Computed values

According to HISS, Ta on Hf's site near the interface of amorphous HfO2 on amorphous SiO2 (0.1 Å into the amorphous HfO2 from interface 2, at a site bonded to 7 O) (remark: one site in one model; a metastable level in HSE06; the glass itself may hold the carrier; includes a wider rearrangement of the stack; not converged with the cell's size; the same calculation in HSE06 missed its lab check) has a -1/-2 trap level above the valence band edge of amorphous HfO₂ of 5.37 eV.